Relaxed structures from a DFT study of Hf on Zr's site in ZrN (Fm-3m)

They can include metastable forms and reference structures, such as a clean host or a free molecule. Learned potentials proposed many of the starting structures, and made any amorphous part.

A periodic cell (HfN64Zr63), relaxed in PBEsol:
128
Lattice="0 9.1045 9.1045 9.1045 0 9.1045 9.1045 9.1045 0" pbc="T T T"
Zr 4.544 4.529 0.016
N 9.102 9.106 2.24
N 2.275 2.279 2.277
N 4.55 4.553 2.274
Zr 6.832 4.582 2.29
N 6.826 6.829 2.276
Zr 9.097 6.834 2.266
Zr 6.826 9.08 2.295
Zr 4.545 0.027 4.536
Zr 4.545 4.528 4.536
Zr 9.108 9.133 4.529
Zr 9.107 13.631 4.535
Zr 2.28 2.286 4.567
N 4.55 2.276 4.551
Zr 6.822 2.286 4.571
N 2.273 4.554 4.552
N 6.828 4.554 4.552
Zr 2.28 6.822 4.569
N 4.549 6.831 4.552
Zr 6.82 6.821 4.563
N 9.102 6.831 4.554
Zr 11.384 6.822 4.564
N 6.827 9.105 4.554
N 11.378 9.106 4.555
N 9.104 11.382 4.554
N 6.826 2.278 6.828
Zr 9.097 2.274 6.837
Zr 2.268 4.582 6.815
N 4.55 4.553 6.83
Zr 6.832 4.576 6.813
N 9.102 4.557 6.829
Zr 11.373 4.578 6.815
N 2.274 6.83 6.827
Zr 4.551 6.839 6.843
N 6.824 6.827 6.824
Zr 9.098 6.839 6.843
N 11.381 6.827 6.824
Zr 13.661 6.839 6.844
Zr 2.273 9.081 6.809
N 4.553 9.106 6.83
Zr 6.833 9.081 6.813
N 9.102 9.106 6.825
Zr 11.372 9.081 6.814
N 13.653 9.106 6.83
Zr 4.553 11.372 6.842
N 6.824 11.384 6.825
Zr 9.097 11.373 6.842
N 11.382 11.385 6.825
Zr 13.663 11.372 6.842
N 9.102 13.656 6.829
Hf 9.107 0.026 9.118
N 9.103 2.242 9.105
Zr 6.817 2.291 9.087
Zr 9.107 4.521 9.12
N 6.826 4.556 9.103
N 11.378 4.556 9.104
Zr 2.283 6.817 9.089
N 4.552 6.831 9.104
Zr 6.821 6.821 9.089
N 9.102 6.828 9.104
Zr 11.383 6.821 9.089
N 13.652 6.831 9.104
N 2.24 9.107 9.104
Zr 4.539 9.13 9.12
N 6.823 9.106 9.104
Zr 9.107 9.132 9.119
N 11.381 9.107 9.104
Zr 13.653 9.13 9.119
N 15.965 9.106 9.103
N 4.553 11.381 9.105
Zr 6.823 11.391 9.087
N 9.103 11.384 9.105
Zr 11.382 11.391 9.087
N 13.651 11.381 9.105
Zr 9.107 13.636 9.12
Zr 13.65 13.634 9.121
N 6.827 13.656 9.103
N 11.377 13.656 9.104
N 9.102 15.968 9.103
Zr 9.096 2.274 11.372
Zr 6.831 4.578 11.394
N 9.102 4.557 11.379
Zr 11.373 4.579 11.394
Zr 4.552 6.839 11.364
N 6.823 6.827 11.383
Zr 9.096 6.839 11.364
N 11.38 6.827 11.384
Zr 13.662 6.839 11.364
N 4.553 9.107 11.379
Zr 6.832 9.079 11.394
N 9.102 9.107 11.382
Zr 11.373 9.079 11.394
N 13.652 9.107 11.379
Zr 4.554 11.373 11.367
N 6.824 11.384 11.383
Zr 9.096 11.374 11.366
N 11.381 11.385 11.383
Zr 13.663 11.372 11.367
N 15.93 11.382 11.38
N 9.102 13.655 11.379
Zr 11.372 13.688 11.394
N 13.654 13.657 11.378
N 11.378 15.934 11.381
Zr 11.378 18.183 11.4
Zr 9.108 9.133 13.646
Zr 13.65 9.132 13.641
Zr 9.107 13.632 13.641
Zr 13.65 13.633 13.64
N 9.102 6.831 13.653
N 6.828 9.105 13.654
N 11.378 9.106 13.654
N 9.104 11.381 13.652
Zr 11.384 11.391 13.676
N 13.654 11.381 13.655
Zr 15.926 11.391 13.671
N 11.377 13.658 13.656
N 15.932 13.659 13.657
N 13.654 15.936 13.657
Zr 15.925 15.925 13.673
N 11.38 11.383 15.932
N 13.655 13.658 15.934
Zr 15.937 13.684 15.918
N 15.931 15.934 15.931
Zr 18.203 15.939 15.942
Zr 15.932 18.186 15.913
N 9.102 9.105 15.967
Zr 11.388 11.397 18.192
Zr 15.92 15.921 18.194
